Calculated properties

1. monoclinic HfV2Te4 [Cm]: r²SCAN net magnetization 0.0 μB per atom
2. CoPt3Pd4 [C2/m], on the lattice of CoPt3Ni4: HSE net magnetization 0.6 μB per atom
3. Mn6FeInO2 [Fm-3m]: LDA+U net magnetization 2.8 μB per atom
4. monoclinic KLiMnO2 [C2/m], FM state: TASK net magnetization 1.0 μB per atom